Simulation summary

ωB97M(2) with measured sublimation enthalpies predicts that the reaction Ir(MeCp)(cod)(g) + 75/2 O3(g) → Ir(s) + 14 CO2(g) + 75/2 O2(g) + 19/2 H2O(g) (cod: 1,5-cyclooctadiene) (remark: the same calculation in ωB97M-V missed its lab check) has a reaction enthalpy at 298 K of -149.95 eV.
ωB97M-V with measured sublimation enthalpies predicts that the reaction Ru(C2H5)Cp(CO)2(g) + 16 O3(g) → Ru(s) + 9 CO2(g) + 5 H2(g) + 16 O2(g) (remark: this method missed its lab check) has a reaction enthalpy at 298 K of -64.31 eV.
CCSD(T) with measured sublimation enthalpies gives the reaction Rh(CH2CHCH2)3(g) + 51/2 H2O2(g) → Rh(s) + 9 CO2(g) + 33 H2O(g) a reaction enthalpy at 298 K of -86.37 eV.
ωB97M-V with measured sublimation enthalpies gives conversion of one Mo(CH2CHCHCH2)3(g) with 3 CH3OH(g) to Mo(s), releasing 6 C2H4(g) and 3 HCHO(g) (remark: this method missed its lab check) a reaction enthalpy at 298 K of 1.96 eV.
ωB97M-V with measured sublimation enthalpies and rev-vdW-DF2's formation energy of the solid gives the reaction 3 Mo(CO)6(g) + 2 SiH2Cl2(g) → Mo3Si(s) + SiCl4(g) + 18 CO(g) + 2 H2(g) (remark: this method missed its lab check) a reaction enthalpy at 298 K of 5.06 eV.
CCSD(T) with measured sublimation enthalpies and rev-vdW-DF2's formation energy of the solid predicts that the reaction TiCl4(g) + 4 SiH2Cl2(g) → TiSi2(s) + 2 SiCl2(g) + 8 HCl(g) has a reaction enthalpy at 298 K of 8.19 eV.
ωB97M-V with measured sublimation enthalpies and rev-vdW-DF2's formation energy of the solid gives the reaction 2 Ru(EtCp)2(g) + 3 SiH2Cl2(g) → Ru2Si3(s) + 4 cyclo[C(CHCH3)CHCHCHCH](g) + 2 H2(g) + 6 HCl(g) (remark: this method missed its lab check) a reaction enthalpy at 298 K of 6.40 eV.
CCSD(T) with measured sublimation enthalpies and rev-vdW-DF2's formation energy of the solid gives the reaction IrH(PF3)4(g) + Al(C2H5)3(g) → IrAl(s) + 4 PF3(g) + 3 C2H4(g) + 2 H2(g) a reaction enthalpy at 298 K of 3.01 eV.
CCSD(T) with measured sublimation enthalpies and rev-vdW-DF2's formation energy of the solid predicts that the net deposition reaction TiBr4 (g) + 3⁄2 Si2H6 (g) -> TiSi (s) + 2 SiBr2 (g) + 9⁄2 H2 (g) has a reaction enthalpy at 298 K of 2.26 eV.
ωB97M(2) with measured sublimation enthalpies and rev-vdW-DF2's formation energy of the solid predicts that the reaction [Al(N(CH3)2)3]2(g) + Cu(P(CH3)3)Cp(g) → CuAl(s) + AlCp(g) + P(CH3)3(g) + 6 CH3NCH2(g) + 3 H2(g) (remark: the same calculation in ωB97M-V missed its lab check) has a reaction enthalpy at 298 K of 10.90 eV.
ωB97M(2) with measured sublimation enthalpies and rev-vdW-DF2's formation energy of the solid gives the reaction 13/3 Al(C2H5)3(g) + TiBr4(g) → Al3Ti(s) + 4/3 AlBr3(g) + 13 C2H4(g) + 13/2 H2(g) (remark: the same calculation in ωB97M-V missed its lab check) a reaction enthalpy at 298 K of 9.45 eV.
CCSD(T) with measured sublimation enthalpies and rev-vdW-DF2's formation energy of the solid predicts that the reaction IrH(PF3)4(g) + 2 SiH3Cl(g) → IrSi(s) + 4 PF3(g) + SiCl2(g) + 7/2 H2(g) has a reaction enthalpy at 298 K of 2.43 eV.